First-principles data

Task: estimate the r2SCAN result for trigonal zinc niobium sulfide (ZnNb6S8) (space group P-3).
Answer: elastic constant (C15) 1.2 GPa

Q: What does r2SCAN give for monoclinic Y4SiPSe2 (space group P2/m)?
A: The elastic constant (C46) is 17.5 GPa.

Q: What does r²SCAN+U give for Ni2MnSnO6 (space group R3)?
A: The elastic constant (C11) is 346 GPa, the elastic constant (C12) is 148 GPa, the elastic constant (C13) is 143 GPa, the elastic constant (C33) is 306 GPa, the elastic constant (C44) is 115 GPa and the elastic constant (C14) is -5.1 GPa.

Q: What does r2SCAN give for orthorhombic intermetallic Sr2PdAuGa4 (space group Amm2)?
A: The elastic constant (C44) is 14.6 GPa, the elastic constant (C55) is 19.9 GPa and the elastic constant (C66) is 45.6 GPa.

Q: What does r2SCAN give for YRh2In (space group Fm-3m)?
A: The elastic constant (C11) is 209 GPa, the elastic constant (C12) is 108 GPa and the elastic constant (C44) is 65.9 GPa.

Task: estimate the r²SCAN+rVV10 result for C8H8Br2F2 (space group P21/c).
Answer: elastic constant (C11) 17.5 GPa, elastic constant (C12) 9.1 GPa, elastic constant (C13) 8.6 GPa, elastic constant (C22) 18.0 GPa, elastic constant (C23) 12.2 GPa and elastic constant (C33) 11.5 GPa

Task: estimate the r2SCAN result for orthorhombic intermetallic Sc2NiGa2 (space group Amm2).
Answer: elastic constant (C44) 60.3 GPa, elastic constant (C55) 32.4 GPa and elastic constant (C66) 66.6 GPa

Q: What does r2SCAN give for Li4P2O7 (space group P-1)?
A: The elastic constant (C11) is 114 GPa, the elastic constant (C12) is 37.4 GPa, the elastic constant (C13) is 45.3 GPa, the elastic constant (C22) is 99.7 GPa, the elastic constant (C23) is 33.7 GPa and the elastic constant (C33) is 95.1 GPa.